First-principles data

N2SiZn(11-20) (space group R3m), 7.7 Å slab by PW91 (remark: doubtful: it includes the strain energy of another functional's geometry) → surface energy σ 1.23 J m-2
CoMn2Ni(110) (space group P4/mmm), 4.0 Å slab by DFT-PBEsol → maximum local spin moment 3.178 μB
Ga3P2As (space group Imm2) by DFT-PBE → average volume per atom 21.7 Å3/atom
diamond (C), (111) face, H-terminated 4.1 Å slab by DFT-PBE → IP 4.21 eV
Pd4Pt2Si3 (space group Amm2), Sb at the Si position (next to 5 Pd and 4 Pt), x_Sb = 16.7% by optB88-vdW → near-Fermi-level density of states (DOS, window half-width ≈ 0.4 eV) 0.237 states/eV per atom
Sb2Se2Te (space group R-3m), ultrathin sheet, number of layers: 1 by r²SCAN+rVV10 → IP 5.60 eV
Heusler VMn2Al (space group Fm-3m), (110) surface, 8.1 Å film by DFT-r2SCAN (remark: doubtful) → vacuum work function 4.87 eV
LiSbSr (space group Pnma), Si at the Sb position, 1/8 substitution by PET-OMat-S (machine-learned potential) → substitution energy 2.14 eV